Within HLE17, the (100) surface of Ag2SiS3 (Cmc21) (5.7 Å film) is found to have a VBM depth below vacuum of 7.11 eV.